DFT results

InGaZnO4 (P2/m), Mg on Zn's site next to W on In's site, Ga and Zn ordered in rows, charge +1, spin 1, on the In site with 6 O at a mean 2.19 Å, about C1 symmetry, nucleus: Mg with 5 O at 1.96 to 2.21 Å, part of the defect, 3.57 Å from the atom with the most spin by hybrid DFT (HSE06) (remark: sensitive to the k-mesh; the isotropic part lacks core polarization) -> principal ²⁵Mg hyperfine value (smallest in size) -0.33 MHz, principal ²⁵Mg hyperfine value (middle in size) -0.35 MHz, principal ²⁵Mg hyperfine value (largest in size) -0.68 MHz
2H-aluminum nitride, scandium–titanium defect pair (Sc_Al–Ti_Al), Q = 0, S = 1/2, point group ~Cs by r2SCAN on HSE06 geometries -> net spin on all the Al atoms 0.06 electrons, net spin on all the N atoms 0.10 electrons, net spin on all the Sc atoms 0.05 electrons, net spin on all the Ti atoms 0.79 electrons
TiN(001)/monoclinic HfO2(010)/TiN(001) capacitor with excess oxygen (7.5 atoms/nm²), added O atom (bonded to 4 Ti at 1.98 to 2.27 Å; 0.3 Å into the electrode from the electrode's outer plane) at interstitial O (0.3 Å into the electrode from the electrode's outer plane) in a stack by LAK ΔSCF on r2SCAN geometries (remark: atoms' shifts narrowly missed their lab check; one small model of the interface; includes a wider rearrangement of the stack; atoms move off their sites) -> core-level O 1s binding energy (from the Fermi level, calibrated to one measured line) 530.37 eV
β-gallium oxide (C2/m, #12), calcium–vacancy defect pair (Ca_Ga–V_Ga), Ga sites with 4 O ligands, mean bond length 1.84 Å, and 4 O ligands, mean bond length 1.84 Å, net spin moment 3 μB when the charge is +3 and 4 μB when it is +2 by hybrid DFT (HSE06) (remark: it has rearranged away from the named sites; the same atoms are lower as another defect; the spin is unsure; one charge is never the lowest (negative U)) -> transition level above valence band (+3/+2) 0.54 eV, transition level below conduction band (+3/+2) 3.67 eV
fluorinated anatase TiO2(101), with 10.3 F per nm², reaction Ti* + 4 F* + 3 HCOOH(g) → Ti vacancy + TiF(HCOO)3(g) + 3 HF(g) at a top Ti atom (originally bonded to 4 O and 2 F), 1.16 nm² supercell by HSE06-D3(BJ)//r2SCAN+rVV10 (remark: r2SCAN+rVV10 missed its lab check on which materials etch) -> overall reaction energy per atom removed 4.81 eV
alpha-quartz germanium dioxide (P3121, #152), fluorine–hydrogen defect pair (F_O–H_i), q = 0, point group C1 by HSE06 at r2SCAN's lattice -> bond length H-Ge (at the defect) 1.487 Å, bond length F-Ge (at the defect) 1.726 Å
monoclinic ZrO2 (P21/c), Ge on Zr's site next to interstitial F, charge 0, spin 1/2, about C1 symmetry, nucleus: Ge with 4 O at 1.80 to 1.83 Å, part of the defect, 3.57 Å from the atom with the most spin by DD-PBE0 on HSE06 geometries (remark: a lower, rearranged state exists; the isotropic part lacks core polarization) -> isotropic ⁷³Ge hyperfine coupling a 0.13 MHz, axial ⁷³Ge hyperfine coupling b (A∥ = a + 2b) -0.04 MHz
ruthenium (Ru) (P63/mmc, #194), brittle cleavage along a (0001) sheet of Co solutes occupying Ru lattice sites, Co coverage 3.95 atoms nm⁻² or 1 per 4 primitive 1×1 cells, no net cell charge, cleavage through a 2.13 Å interlayer gap by r2SCAN+rVV10 on r2SCAN geometries (remark: not checked against measurements) -> change in the rigid work of separation per Co atom (from the pure crystal's) -0.57 eV, peak traction (in rigid separation, estimated at r2SCAN's peak opening) 39.8 GPa, relative change in the peak traction (from the pure crystal's, estimated at r2SCAN's peak opening) -5.2 %
amorphous In-Zn oxide (In:Zn = 2:1), O atom (bonded to 2 In and 2 Zn; 2.40 Å from the defect) at interstitial H (charge -1; as a hydroxyl; nearest metals Zn at 2.5 Å, Zn at 2.7 Å, In at 2.7 Å, In at 3.0 Å and In at 3.0 Å) by LAK on r2SCAN geometries (remark: such values missed their lab check; a learned potential made the glass; the structure isn't a minimum in HSE06; it may ionize in a larger cell; metals trap two of the electrons, and in HSE06 such forms are almost never as stable as charge +1; includes a lasting rearrangement of the glass) -> quadrupole coupling C_Q of ¹⁷O 2.71 MHz
amorphous HfO2 MIM capacitor with Pt(111) electrodes, O atom (bonded to 3 Hf at 2.00 to 2.15 Å; 2.8 Å from the defect's centre; 3.1 Å into the amorphous HfO2 from the electrode's outer plane) at interstitial N (0.9 Å outside the electrode's outer plane) in a stack by DFT (r2SCAN) (remark: one small model of the interface; the stack has a lower, rebuilt form) -> Bader charge of O (ground state) -1.31 e, gain of electrons on the atom with a core hole (in the bands within about 1 eV of the Fermi level) 0.00
third transition state in the aqueous cleavage of the Si-N bond of Si(OH)3-N(SiH3)2 (a cluster model of silicon nitride) by H2O2 (keeping its O-O bond), 3 further explicit waters, etchant at 1 mol/L, associative path; at this point: Si-N breaks by ωB97M-V/SMD//B3LYP-D4 -> Si-N Wiberg bond order (bond to the leaving group) 0.20, intrinsic atomic orbital charge on the central Si 1.88 e, intrinsic atomic orbital charge on the leaving N -1.14 e
CH4 on 1 ML fcc-site H preadsorbed on Co(0001), molecular adsorbate, areal density 1.19 nm⁻² by vdW-DF2 (remark: not checked against measurements) -> adsorption energy (negative if bound) -0.13 eV
protonolysis reaction WCl6(g) + CH3SH(g) → W(CH3S)Cl5(g) + HCl(g) by r2SCAN-D4//ωB97X-D3(BJ) (remark: the same calculation in ωB97M-V missed its lab check on transition metals' reaction enthalpies) -> reaction enthalpy at 298 K 5.8 kJ/mol
reaction Ir(MeCp)(cod)* → Ir(cyclo[CCH2CH2CHCHCH2CH2CH])(MeCp)* + H* on Ir(111) precovered with 7.4 O per nm², 1.61 nm² cell, cod: 1,5-cyclooctadiene by rev-vdW-DF2 (remark: this method missed its lab check on clean surfaces' barriers; includes a transfer of charge that depends on the cell, and is probably overstated) -> activation barrier from the adsorbed reactant 1.27 eV
Si2N2O layer on the (001) surface of silicon, Si atom (bonded to 1 H at 1.48 Å, 2 N at 1.64 to 1.71 Å and 1 O at 1.77 Å; 2.3 Å from the defect's centre; 3.7 Å into the amorphous Si2N2O from the interface) at an N vacancy (charge +1; 2.7 Å into the amorphous Si2N2O from the interface) in a stack by PBEsol ΔSCF on HSE06 geometries (remark: atoms' shifts narrowly missed their lab check; one small model of the interface; atoms move off their sites; the frozen core made Si's shifts 12% too large in test molecules) -> core-level Si 2p binding-energy shift (relative to the same atom without the defect) 0.90 eV, initial-state part of the Si 2p shift (relative to the same atom without the defect) 1.15 eV, final-state (screening) part of the Si 2p shift (relative to the same atom without the defect) -0.25 eV
Si52N56H16 supercell representing Si-rich amorphous SiN:H with 13 at% H, one triplet O2 molecule, lowest-energy interstitial site of one cell, centre 2.04 Å from the nearest pristine host atom, shortest contact with the host O···H 2.13 Å, static configuration by r2SCAN+rVV10 (remark: the glass is a bond-switching model; the search can miss sites where the gas takes an electron or reacts) -> Bader charge of the molecule -0.08 e, share of the free molecule's spin that stays on it 0.97, bond length in the molecule 1.228 Å, largest displacement of an atom of the glass 0.48 Å, strain energy of the glass 0.09 eV
SiI2(ads) on TaSi2(10-12) with Si termination and a precoverage of 15.7 Si/nm², supercell area of 1.53 nm² by RPBE//rev-vdW-DF2 (remark: the same calculation in rev-vdW-DF2 missed its lab check on clean surfaces; the surface itself rearranges; the layer rearranges into a lower form than its reference; the layer is metastable) -> adsorption energy (negative if bound) -1.54 eV
elementary step AlI3* + NiCl2* → AlClI3* + NiCl* on Al-terminated NiAl(100) by harmonic transition-state theory on optB88-vdW//rev-vdW-DF2 (remark: the same calculation in rev-vdW-DF2 missed its lab check on barriers; an adsorbate has partly split; close to its periodic image, so may depend on the cell's size; further bonds break past the saddle) -> log10 of the backward rate constant in s⁻¹ (300 °C, per site at unit coverages) 5.9
La-doped, O-deficient tetragonal ZrO2 (P42/nmc) with La on 6.25% of cation sites and compensating vacancies on 1.56% of O sites, film constrained in plane to the (001) net of the polar phase, biaxially strained by -3%, own lowest-energy orientation, alloy modeled by one Zr30La2O63 SQS by HSE06 on r2SCAN+rVV10 geometries (remark: not checked against measurements) -> theoretical band gap (counting any defect levels) 5.59 eV
wurtzite GaN (P63mc), B on Ga's site next to Li on Ga's site, charge -1, spin 1/2, about C1 symmetry, nucleus: Ga with 4 N at 1.93 to 2.00 Å, 4.38 Å from the atom with the most spin by hybrid DFT (HSE06) (remark: the isotropic part lacks core polarization) -> principal ⁶⁹Ga hyperfine value (smallest in size) 21.5 MHz, principal ⁶⁹Ga hyperfine value (middle in size) 21.5 MHz, principal ⁶⁹Ga hyperfine value (largest in size) 42.0 MHz
niobium trialuminide (NbAl3) (I4/mmm, #139), tungsten diffusion via vacancies, from substitutional W on the Al sublattice plus an Al vacancy, the most stable pair having W on an Nb site by DFT (r2SCAN) (remark: not checked against measurements; an upper bound; activation energies built on it missed their lab check) -> migration barrier (within the (001) plane) 1.47 eV, upper bound on the migration barrier (in all three dimensions) 1.99 eV, top of the highest hop in which the guest moves (above the lowest guest-vacancy pair) 1.37 eV
HF2⁻-mediated Si–N bond breaking in the Si(NH2)2(OH)-NHSiH3 cluster model of silicon nitride in water, no extra explicit waters, [etchant] = 1 mol/L, alternative (non-lowest) associative route by PBE0-D3(BJ)/SMD//B3LYP-D4 (remark: this method missed its lab check; with so few waters the barrier may be far off; ωB97M-V's Si-N barriers are far below those from measured etch rates) -> Gibbs energy barrier at 25 °C (largest rise from the reactants or any minimum reached first) 87.9 kJ/mol
transfer of one chlorine atom from AlCl3* to the surface, leaving AlCl2*, on Al/Rh-terminated RhAl(110) at an initial coverage of 15.8 Al* per nm², supercell area of 1.01 nm² by RPBE//rev-vdW-DF2 (remark: the surface itself rearranges) -> activation barrier from the adsorbed reactant 0.11 eV, energy of the transition state relative to the gas-phase reactant -1.00 eV
Ga-Zn-O in the amorphous phase (Ga:Zn at. ratio 1:1), O atom (neighbours Ga at 1.86 Å (which has 4 O), Zn at 1.93 Å (4 O), Ga at 1.96 Å (5 O); 3.63 Å from the defect) at an O vacancy holding one H (charge -1; as H on metal; the missing O was bonded to 2 Ga and 1 Zn; nearest metals Ga at 1.2 Å, Ga at 1.7 Å, Zn at 2.7 Å, Ga at 3.5 Å and Zn at 3.6 Å) by LAK on r2SCAN geometries (remark: such values missed their lab check; a learned potential made the glass; metals trap two of the electrons) -> quadrupole coupling C_Q of ¹⁷O 5.54 MHz, field-gradient asymmetry η 0.33
amorphous In-Ga-Zn oxide (In:Ga:Zn = 5:1:6), random O atom, defect-free by LAK with a full core hole on r2SCAN geometries (remark: such values missed their lab check; a learned potential made the glass) -> onset of the O K-edge absorption (where the cross-section reaches 0.25 Mb, with 1 eV broadening, calibrated to ZnO's measured peak, mean over 56 sites) 531.67 eV, onset of the O K-edge absorption (where the cross-section reaches 0.25 Mb, with 1 eV broadening, calibrated to ZnO's measured peak, lowest of 56 sites) 530.74 eV, onset of the O K-edge absorption (where the cross-section reaches 0.25 Mb, with 1 eV broadening, calibrated to ZnO's measured peak, highest of 56 sites) 532.51 eV, scatter (1σ) of the onset of the O K-edge absorption (over 56 sites) 0.39 eV, onset of the O K-edge absorption (where the cross-section reaches 0.25 Mb, with 1 eV broadening, calibrated to ZnO's measured peak, mean over the 3 sites where it's bonded to 2 In and 1 Zn) 531.00 eV, onset of the O K-edge absorption (where the cross-section reaches 0.25 Mb, with 1 eV broadening, calibrated to ZnO's measured peak, mean over the 11 sites where it's bonded to 2 In and 2 Zn) 531.48 eV
cyclo-CH(CH3)CH2N(CH3)2SiHO adsorbed on Ni(111) by rev-vdW-DF2 (remark: this method missed its lab check) -> formation energy (against CH4(g), NH3(g), SiH4(g), H2O(g) and H2(g)) 1.40 eV
the reaction SiH4* + Cl* → SiH3* + HCl* on Si-terminated NiSi2(111) precovered with 9.5 Cl per nm², 1.15 nm² cell by rev-vdW-DF2 (remark: this method missed its lab check on clean surfaces' barriers; the surface itself rearranges; the layer rearranges into a higher form than its reference, and a lower one may exist; the barrier may be too high, as the path starts above the reactants' lowest state) -> reverse activation barrier from the separately adsorbed products 2.26 eV
amorphous In-Ga-Zn oxide (In:Ga:Zn = 2:3:1), Ga atom (neighbours O at 1.86, 1.89, 2.01 and 2.17 Å; H at 1.62 Å; nearest metal In at 3.28 Å; 1.62 Å from the defect) at an O vacancy holding one H (charge -1; as H on metal; the missing O was bonded to 2 In and 2 Ga; nearest metals Ga at 1.8 Å, In at 2.4 Å, Ga at 2.5 Å, In at 3.1 Å and In at 3.3 Å) by DFT (r2SCAN) (remark: not checked against measurements; a learned potential made the glass; it may ionize in a larger cell; metals trap two of the electrons, and in HSE06 such forms are almost never as stable as charge +1; without the cell's charged background, about 0.2 eV higher per unit of positive charge; with the core hole its sign may differ) -> initial-state Ga 1s binding-energy shift (relative to its element's mean in the defect-free film) 0.33 eV, initial-state Ga 1s binding-energy shift (relative to the same atom without the defect) 0.07 eV
hydroxylated m-HfO2(001) slab with 7.6 bridge-bonded OH per nm² of surface, C atom (bonded to 2 C and N) of intact adsorbed aniline, adsorption density 0.95 nm⁻² by r2SCAN on r2SCAN+rVV10 geometries -> Bader charge of C (ground state) 0.32 e, Bader charge of C (with the core hole, counting its charge) -0.88 e, adsorbate's gain of Bader electrons with the core hole (which overstates the charge transfer) 0.11
reaction HfH(cyclo[CCHCHCHCH])Cl* → Hf(cyclo[CCHCHCHCH])Cl* + H* on Hf/N-terminated HfN(100) by r2SCAN+rVV10//rev-vdW-DF2 (remark: the same calculation in rev-vdW-DF2 missed its lab check) -> activation barrier from the adsorbed reactant 1.10 eV
α-cristobalite SiO2(101) with 4.9 single Si-OH groups per nm², reaction O-H* + SbBr3 → O-SbBr2* + HBr (first ligand exchange), 1.63 nm² supercell by rev-vdW-DF2//r2SCAN+rVV10 (remark: r2SCAN+rVV10 missed its lab check on barriers; a higher saddle may lie on the way) -> activation barrier (from the adsorbed state) 0.80 eV, transition-state energy (relative to the separated reactants) 0.17 eV, reverse barrier (from the adsorbed products) 0.30 eV, overall barrier (largest rise from any state to a later one, desorption included) 1.03 eV
formation of RhH2(OH)(PF3)3 from RhH(PF3)3 and H2O by gas-phase oxidative addition by transition-state theory with Eckart tunneling on PW6B95-D3(BJ)//ωB97X-D3(BJ) (remark: the same calculation in ωB97M-V missed its lab check on rates; may be far slower at low pressure) -> log10 of the rate constant in cm³ molecule⁻¹ s⁻¹ (100 °C, high-pressure limit) -33.6, log10 of the rate constant in cm³ molecule⁻¹ s⁻¹ (200 °C, high-pressure limit) -29.5, log10 of the rate constant in cm³ molecule⁻¹ s⁻¹ (300 °C, high-pressure limit) -26.7, log10 of the rate constant in cm³ molecule⁻¹ s⁻¹ (400 °C, high-pressure limit) -24.7